First-principles data

| crystal | symmetry | system | theory | defect's formation energy in mid-gap, under the growth that favours it [eV] |
|---|---|---|---|---|
| tetragonal PbMg<sub>15</sub>Te<sub>16</sub> | P-4m2 | H interstitial defect | the study of a defect (r2SCAN, against HSE06's band edges) | 1.18 |
| ST12 germanium | - | substitutional In | the study of a defect (r2SCAN, against HSE06's band edges) | 0.49 |